rhombohedral RuNiGe4 in R-3m (-1% uniaxial deformation along [11-20]) was studied in r2SCAN, where its theoretical band gap equals 0.0 eV.

hexagonal VSi2 was studied in vdW-DF-cx, where its theoretical band gap equals 0.0 eV. As measured, it has a band gap of 0 eV (a metal, no gap).

rutile MoO2 in P42/mnm (-1% uniaxial deformation along [110]) was studied in LDA, where its theoretical band gap equals 0.0 eV.

Within GW (G₀W₀@PBE), trigonal YScGaN3 in P3m1 (-3.6% biaxial strain parallel to (0001)) is found to have a theoretical band gap of 1.3 eV.